YSc3O6 (R-3)
functional: PBEsol
mean electronic relative permittivity: 4.394
long-wavelength refractive index (mean over directions): 2.096
birefringence (extraordinary less ordinary index): -0.131

rhombohedral CdMgSi2S6 (#146)
functional: r2SCAN+D3(BJ)-ATM
mean electronic relative permittivity: 7.053
long-wavelength refractive index (mean over directions): 2.656

CsRb7Te4 (Pm)
functional: r2SCAN
mean electronic relative permittivity: 3.663
long-wavelength refractive index (mean over directions): 1.914

tetragonal MgK2I4 (#139)
functional: PBEsol
mean electronic relative permittivity: 3.445
long-wavelength refractive index (mean over directions): 1.856
birefringence (extraordinary less ordinary index): -0.034

tetragonal TaKP2 (#122)
functional: r2SCAN
remark: doubtful
mean electronic relative permittivity: 11.20
long-wavelength refractive index (mean over directions): 3.346

orthorhombic Cd2Ca2AsS2Cl (#44), lattice parameters set to Ca2Mg2AsS2Cl values
functional: r2SCAN+D3(BJ)-ATM
remark: doubtful
mean electronic relative permittivity: 6.926
long-wavelength refractive index (mean over directions): 2.632

rhombohedral AlCdAsSe (#160)
functional: PBEsol
remark: doubtful
mean electronic relative permittivity: 8.902
long-wavelength refractive index (mean over directions): 2.984

tetragonal Hg2SiTe4 (#121)
functional: PBEsol
remark: doubtful
mean electronic relative permittivity: 12.29
mean lattice thermal conductivity at 300 K: 1.102 W/(m K)
lattice thermal conductivity across the c axis at 300 K: 1.021 W/(m K)
lattice thermal conductivity along the c axis at 300 K: 1.263 W/(m K)
mean lattice thermal conductivity at 300 K with a single isotope of each element: 1.116 W/(m K)
long-wavelength refractive index (mean over directions): 3.505

rhombohedral SnBi2SrO6 (#146)
functional: r2SCAN
mean electronic relative permittivity: 5.075
long-wavelength refractive index (mean over directions): 2.253
birefringence (extraordinary less ordinary index): -0.070

monoclinic GaAlIn2P3As (#8), ε_biax = +1% in the (010) plane
functional: r2SCAN
remark: doubtful
mean electronic relative permittivity: 9.503
long-wavelength refractive index (mean over directions): 3.083

rhombohedral TaKF6 (#166), lattice parameters set to TlTaF6 values
functional: r2SCAN
mean electronic relative permittivity: 1.992
long-wavelength refractive index (mean over directions): 1.411
birefringence (extraordinary less ordinary index): 0.013

rhombohedral Zn3CaBa2O3S3 (#146)
functional: r2SCAN+D3(BJ)-ATM
mean electronic relative permittivity: 4.633
long-wavelength refractive index (mean over directions): 2.152
birefringence (extraordinary less ordinary index): -0.210

monoclinic AlYN2 (#10)
functional: PBEsol
remark: doubtful
mean electronic relative permittivity: 8.245
long-wavelength refractive index (mean over directions): 2.871

monoclinic KSeBiS (#8)
functional: PBEsol
remark: doubtful
mean electronic relative permittivity: 11.63
long-wavelength refractive index (mean over directions): 3.410

Al2SSe2 (Imm2)
functional: r2SCAN
mean electronic relative permittivity: 4.975
long-wavelength refractive index (mean over directions): 2.230

LiGe2H3O5 (P1)
functional: r2SCAN+D3(BJ)
mean electronic relative permittivity: 2.808
long-wavelength refractive index (mean over directions): 1.676